the surface reaction CHCOH_ads → CHCO_ads + H_ads on RuAl(110), Al/Ru termination was studied in rev-vdW-DF2, where its O–H distance in the transition state, breaking bond equals 1.32 angstrom, its magnitude of the imaginary frequency at the transition state in the rigid-slab approximation equals 1520 1/cm, its Bader charge on the adsorbate in the transition state (net) equals -1.09 e and its ΔE_ZPE‡ for the forward reaction equals -0.20 eV.
the reaction CH3OH* → CH3O* + H* on Mo(321) precovered with 6.3 Br per nm² (1.11 nm² cell) was studied in rev-vdW-DF2, where its O–H distance in the transition state, breaking bond equals 1.31 angstrom, its magnitude of the imaginary frequency at the transition state in the rigid-slab approximation equals 1397 1/cm, its Bader charge on the adsorbate in the transition state (net) equals -0.41 e and its ΔE_ZPE‡ for the forward reaction equals -0.19 eV.
the reaction Hhfac* → hfac* + H* on Ir(100) (Hhfac: hexafluoroacetylacetone (enol), hfac: hexafluoroacetylacetonate) was studied in rev-vdW-DF2, where its O–H distance in the transition state, breaking bond equals 1.33 angstrom, its magnitude of the imaginary frequency at the transition state in the rigid-slab approximation equals 1386 1/cm, its Bader charge on the adsorbate in the transition state (net) equals -0.81 e and its ΔE_ZPE‡ for the forward reaction equals -0.19 eV.